Relaxed structures from a DFT study of the reaction CoCp(CO)2* → CoCp(CO)* + CO* on Si-terminated CoSi2(111) precovered with 3.4 (Cp) per nm²

They can include metastable forms and reference structures, such as a clean host or a free molecule. Learned potentials proposed many of the starting structures, and made any amorphous part.

A slab (C25Co48H25Si96), relaxed in rev-vdW-DF2 with the first 72 atoms held:
194
Lattice="13.1029 0 0 -6.5515 11.3475 0 0 0 30" pbc="T T F"
Si 4.368 0 6
Si 10.919 0 6
Si 1.092 1.891 6
Si 7.643 1.891 6
Si -2.184 3.783 6
Si 4.368 3.783 6
Si 1.092 5.674 6
Si 7.643 5.674 6
Si -2.184 7.565 6
Si 4.368 7.565 6
Si -5.46 9.456 6
Si 1.092 9.456 6
Co 2.184 0 6.772
Co 8.735 0 6.772
Co -1.092 1.891 6.772
Co 5.46 1.891 6.772
Co 2.184 3.783 6.772
Co 8.735 3.783 6.772
Co -1.092 5.674 6.772
Co 5.459 5.674 6.772
Co -4.368 7.565 6.772
Co 2.184 7.565 6.772
Co -1.092 9.456 6.772
Co 5.459 9.456 6.772
Si 0 0 7.544
Si 6.551 0 7.544
Si 3.276 1.891 7.544
Si 9.827 1.891 7.544
Si 0 3.783 7.544
Si 6.551 3.783 7.544
Si -3.276 5.674 7.544
Si 3.276 5.674 7.544
Si 0 7.565 7.544
Si 6.551 7.565 7.544
Si -3.276 9.456 7.544
Si 3.276 9.456 7.544
Si 2.184 0 9.088
Si 8.735 0 9.088
Si -1.092 1.891 9.088
Si 5.46 1.891 9.088
Si 2.184 3.783 9.088
Si 8.735 3.783 9.088
Si -1.092 5.674 9.088
Si 5.459 5.674 9.088
Si -4.368 7.565 9.088
Si 2.184 7.565 9.088
Si -1.092 9.456 9.088
Si 5.459 9.456 9.088
Co 0 0 9.861
Co 6.551 0 9.861
Co 3.276 1.891 9.861
Co 9.827 1.891 9.861
Co 0 3.783 9.861
Co 6.551 3.783 9.861
Co -3.276 5.674 9.861
Co 3.276 5.674 9.861
Co 0 7.565 9.861
Co 6.551 7.565 9.861
Co -3.276 9.456 9.861
Co 3.276 9.456 9.861
Si 4.368 0 10.633
Si 10.919 0 10.633
Si 1.092 1.891 10.633
Si 7.643 1.891 10.633
Si -2.184 3.783 10.633
Si 4.368 3.783 10.633
Si 1.092 5.674 10.633
Si 7.643 5.674 10.633
Si -2.184 7.565 10.633
Si 4.368 7.565 10.633
Si -5.46 9.456 10.633
Si 1.092 9.456 10.633
Si 6.573 0.042 12.133
Si 3.298 1.949 12.162
Si 9.797 1.895 12.164
Si 6.52 3.745 12.192
Si 0.003 3.877 12.177
Si 3.215 5.634 12.197
Si -3.255 5.712 12.167
Si 0.01 7.501 12.156
Si 6.588 7.57 12.17
Si -3.3 9.407 12.162
Si 3.327 9.5 12.17
Si 6.544 11.31 12.168
Co 4.369 0.035 12.877
Co 1.108 1.939 12.869
Co 7.667 5.637 12.925
Co 4.379 7.564 12.9
Co 1.136 9.474 12.859
Co 7.639 1.872 12.986
Co 10.877 3.83 12.956
Co 10.929 0.026 13.065
Co 4.338 3.798 13.123
Co -2.129 7.549 13.104
Co -5.448 9.451 13.069
Co 1.036 5.692 13.279
Si -1.046 9.514 13.335
Si -1.064 1.968 13.415
Si 2.206 0.047 13.521
Si 2.218 7.612 13.534
Si 5.479 5.708 13.552
Si 5.446 1.855 13.72
Si 8.703 3.736 13.749
Si 8.726 7.507 13.697
Si 5.437 9.402 13.712
Si 2.141 11.319 13.739
Si 2.128 3.74 13.775
Si -1.156 5.587 13.902
Si 0.989 1.594 15.172
Si 10.798 3.564 15.248
Si 7.451 5.446 15.237
Si 0.968 9.294 15.166
Si -2.305 11.098 15.202
Si 7.544 1.686 15.321
Si 4.179 7.288 15.269
Si 4.106 10.974 15.337
Si -2.342 7.205 15.425
Co -1.267 9.094 15.412
Si 7.424 9.1 15.4
Co 11.836 1.491 15.519
Si 4.11 3.419 15.453
Si 0.798 5.35 15.628
Co 1.924 7.286 15.707
Co -4.521 11 15.726
Co 5.245 5.35 15.758
Co 5.346 1.575 15.996
Co 1.924 3.441 16.047
Co 8.575 7.294 15.965
Co 5.227 9.138 16.006
Co 8.603 3.555 16.146
Co 1.972 11.124 16.096
Co -1.332 5.361 16.484
Si 6.399 11.08 16.461
Si 6.367 3.541 16.568
Si 9.53 5.457 16.638
Si 3.006 9.12 16.644
Si 3.089 1.457 16.742
Si 9.841 1.627 16.692
Si -0.278 3.2 16.709
Si 3.075 5.43 16.7
Si -0.176 7.494 16.741
Si -3.307 9.214 16.655
Si -0.295 10.86 16.69
Si 6.368 7.225 16.76
C 9.535 3.828 18.139
C 10.419 2.559 18.31
C -2.596 5.032 18.303
C -0.881 9.928 18.275
C -1.208 3.04 18.404
C -1.248 4.542 18.432
C -2.41 9.62 18.378
C -0.228 8.527 18.463
H 2.778 2.805 18.647
C 3.107 5.812 18.63
H 3.495 6.848 18.563
C 2.983 1.711 18.675
C 6.287 7.218 18.707
H 0.803 8.588 18.842
H -2.987 10.462 18.78
H 8.705 3.885 18.851
H -2.893 5.889 18.921
H 0.959 6.445 18.933
H 5.213 7.029 18.861
H -0.501 5.07 19.019
H 0.861 0.975 19.091
H 7.052 5.112 19.12
H 10.139 2.012 19.226
H -0.631 2.579 19.217
H 6.248 9.45 19.183
H -0.622 10.523 19.174
H 5.185 1.857 19.253
H 4.94 4.628 19.299
C 1.775 5.828 19.284
C -2.424 8.437 19.277
C 1.896 1.025 19.423
C 7.091 6.167 19.385
C -1.21 7.852 19.357
C 6.662 8.471 19.42
C 4.197 1.477 19.507
C 3.906 4.903 19.49
H -3.328 8.088 19.768
H -0.982 6.967 19.953
C 1.796 5.015 20.375
C 7.808 6.735 20.391
C 7.534 8.165 20.418
C 3.122 4.44 20.502
C 2.415 0.491 20.564
C 3.841 0.775 20.617
H 0.967 4.825 21.058
H 8.473 6.213 21.081
H 7.964 8.868 21.13
H 3.422 3.722 21.263
H -4.692 11.286 21.321
H 4.51 0.458 21.418
